Simulation summary

compound  symmetry  functional  remark  result
tetragonal Zr₂Ni₂InBi  I4̄2d  r2SCAN + SOC  The undoped crystal's own electrons and holes change the coefficient by 10 μV/K or more up to 10¹⁹ per cm³ at 600 K and up to 10²⁰ at 900 K, and the second set's often at heavier doping and lower temperature too. Those values, of which some even have their sign reversed, hang on the gap, and on giving electrons and holes the same relaxation time. HSE06 gives these bands a gap of 0.50 eV  intrinsic carrier density at 300 K 2.9e+15 cm⁻³; intrinsic carrier density at 600 K 1.6e+18 cm⁻³; intrinsic carrier density at 900 K 1.7e+19 cm⁻³
LaMg3As3  P63/mmc  HSE06 + SOC  -  intrinsic carrier density at 600 K 1.2e+15 cm⁻³; intrinsic carrier density at 900 K 1.1e+17 cm⁻³
monoclinic BaNi₂S₄  P2₁/m  r2SCAN + SOC  The undoped crystal's own electrons and holes change the coefficient by 10 μV/K or more up to 10¹⁸ per cm³ at 600 K and up to 10²⁰ at 900 K, and the second set's often at heavier doping and lower temperature too. Those values, of which some even have their sign reversed, hang on the gap, and on giving electrons and holes the same relaxation time. r2SCAN usually makes a gap too narrow. HSE06 gives these bands a gap of 1.95 eV  intrinsic carrier density at 600 K 2.4e+17 cm⁻³; intrinsic carrier density at 900 K 5.7e+18 cm⁻³
BaP4Te2  Pnma  HSE06 + SOC  -  intrinsic carrier density at 900 K 6.8e+15 cm⁻³
ScAl2CON  R-3m  r2SCAN + SOC  The undoped crystal's own electrons and holes change the coefficient by 10 μV/K or more up to 10¹⁹ per cm³ at 600 K and up to 10²⁰ at 900 K, and the second set's often at heavier doping and lower temperature too. Those values hang on the gap, and on giving electrons and holes the same relaxation time. r2SCAN usually makes a gap too narrow. HSE06 gives these bands a gap of 1.08 eV  intrinsic carrier density at 300 K 2e+16 cm⁻³; intrinsic carrier density at 600 K 3.4e+18 cm⁻³; intrinsic carrier density at 900 K 2.3e+19 cm⁻³
hexagonal Rb₃Bi  -  HSE06 + SOC  -  intrinsic carrier density at 300 K 6.2e+18 cm⁻³; intrinsic carrier density at 600 K 2.2e+19 cm⁻³; intrinsic carrier density at 900 K 4.6e+19 cm⁻³
tetragonal LiSi  I4₁/a  HSE06 + SOC  -  intrinsic carrier density at 300 K 1.1e+17 cm⁻³; intrinsic carrier density at 600 K 3.8e+18 cm⁻³; intrinsic carrier density at 900 K 2e+19 cm⁻³
Cu2BeSiTe4  I-42m  r2SCAN + SOC  The undoped crystal's own electrons and holes change the coefficient by 10 μV/K or more up to 10¹⁸ per cm³ at 300 K, up to 10¹⁹ at 600 K and up to 10²⁰ at 900 K, and the second set's often at heavier doping and lower temperature too. Those values, of which some even have their sign reversed, hang on the gap, and on giving electrons and holes the same relaxation time. r2SCAN usually makes a gap too narrow. HSE06 gives these bands a gap of 0.64 eV  intrinsic carrier density at 300 K 2.1e+17 cm⁻³; intrinsic carrier density at 600 K 3.9e+18 cm⁻³; intrinsic carrier density at 900 K 1.6e+19 cm⁻³
ullmannite-type BiIrSe  -  HSE06 + SOC  -  intrinsic carrier density at 600 K 6.2e+15 cm⁻³; intrinsic carrier density at 900 K 3.7e+17 cm⁻³
AgHg2AlSe4  I-42m  HSE06 + SOC  -  intrinsic carrier density at 600 K 2.5e+15 cm⁻³; intrinsic carrier density at 900 K 1.1e+17 cm⁻³
monoclinic La₃Si₃Cl₂  C2/m  r2SCAN + SOC  The undoped crystal's own electrons and holes change the coefficient by 10 μV/K or more up to 10²¹ per cm³ at 300 K, up to 10²¹ at 600 K and up to 10²¹ at 900 K, and the second set's often at heavier doping and lower temperature too. Those values, of which some even have their sign reversed, hang on the overlap, and on giving electrons and holes the same relaxation time. r2SCAN can close a real gap. HSE06 gives these bands no gap  intrinsic carrier density at 300 K 2.7e+21 cm⁻³; intrinsic carrier density at 600 K 2.7e+21 cm⁻³; intrinsic carrier density at 900 K 2.7e+21 cm⁻³
RhP3  Im-3  HSE06 + SOC  -  intrinsic carrier density at 300 K 2e+19 cm⁻³; intrinsic carrier density at 600 K 3.7e+19 cm⁻³; intrinsic carrier density at 900 K 6e+19 cm⁻³
Mg2Si  Fm-3m  HSE06 + SOC  -  intrinsic carrier density at 300 K 5.2e+14 cm⁻³; intrinsic carrier density at 600 K 3.4e+17 cm⁻³; intrinsic carrier density at 900 K 4e+18 cm⁻³
monoclinic TiGeTe₆  C2/m  r2SCAN + SOC  The undoped crystal's own electrons and holes change the coefficient by 10 μV/K or more up to 10¹⁹ per cm³ at 600 K and up to 10²⁰ at 900 K, and the second set's often at heavier doping and lower temperature too. Those values, of which some even have their sign reversed, hang on the gap, and on giving electrons and holes the same relaxation time. r2SCAN usually makes a gap too narrow. HSE06 gives these bands a gap of 0.48 eV  intrinsic carrier density at 300 K 3.8e+16 cm⁻³; intrinsic carrier density at 600 K 3.7e+18 cm⁻³; intrinsic carrier density at 900 K 2.5e+19 cm⁻³
trigonal Na₂PdC₂  P3̄m1  HSE06 + SOC  -  intrinsic carrier density at 900 K 1.8e+16 cm⁻³
trigonal W₂MoTe₄Se₂  P3m1  r2SCAN + SOC  The undoped crystal's own electrons and holes change the coefficient by 10 μV/K or more up to 10¹⁸ per cm³ at 300 K, up to 10¹⁹ at 600 K and up to 10²⁰ at 900 K, and the second set's often at heavier doping and lower temperature too. Those values, of which some even have their sign reversed, hang on the gap, and on giving electrons and holes the same relaxation time. r2SCAN usually makes a gap too narrow. HSE06 gives these bands a gap of 0.38 eV  intrinsic carrier density at 300 K 3.3e+17 cm⁻³; intrinsic carrier density at 600 K 5.8e+18 cm⁻³; intrinsic carrier density at 900 K 2e+19 cm⁻³
Pd2Sb  Cmc21  r2SCAN + SOC  The undoped crystal's own electrons and holes change the coefficient by 10 μV/K or more up to 10²¹ per cm³ at 300 K, up to 10²¹ at 600 K and up to 10²¹ at 900 K, and the second set's often at heavier doping and lower temperature too. Those values, of which some even have their sign reversed, hang on the overlap, and on giving electrons and holes the same relaxation time. HSE06 gives these bands no gap  intrinsic carrier density at 300 K 1.1e+21 cm⁻³; intrinsic carrier density at 600 K 1.2e+21 cm⁻³; intrinsic carrier density at 900 K 1.3e+21 cm⁻³
trigonal Li₂CeP₂  P3̄m1  HSE06 + SOC  The electrons are so heavy that they may hop rather than move in bands, which the calculation assumes  intrinsic carrier density at 900 K 2.7e+17 cm⁻³
orthorhombic WCoB  Pnma  HSE06 + SOC  -  intrinsic carrier density at 300 K 1.2e+21 cm⁻³; intrinsic carrier density at 600 K 1.3e+21 cm⁻³; intrinsic carrier density at 900 K 1.5e+21 cm⁻³
tetragonal CuIn₂PSe₂  I4̄m2  HSE06 + SOC  -  intrinsic carrier density at 600 K 7.6e+15 cm⁻³; intrinsic carrier density at 900 K 1.9e+17 cm⁻³
monoclinic CaYAgSe₃  P2₁/m  HSE06 + SOC  -  intrinsic carrier density at 900 K 6e+15 cm⁻³
tetragonal AgMg₂InTe₄  I4̄2m  HSE06 + SOC  -  intrinsic carrier density at 900 K 3.9e+14 cm⁻³
Ba2MgAsP  Cmc21  r2SCAN + SOC  The undoped crystal's own electrons and holes change the coefficient by 10 μV/K or more up to 10¹⁸ per cm³ at 900 K, and the second set's often at heavier doping and lower temperature too. Those values hang on the gap, and on giving electrons and holes the same relaxation time. r2SCAN usually makes a gap too narrow. HSE06 gives these bands a gap of 1.37 eV  intrinsic carrier density at 600 K 1.1e+15 cm⁻³; intrinsic carrier density at 900 K 8.2e+16 cm⁻³
trigonal CdO  P3m1  HSE06 + SOC  -  intrinsic carrier density at 600 K 1.6e+15 cm⁻³; intrinsic carrier density at 900 K 9.3e+16 cm⁻³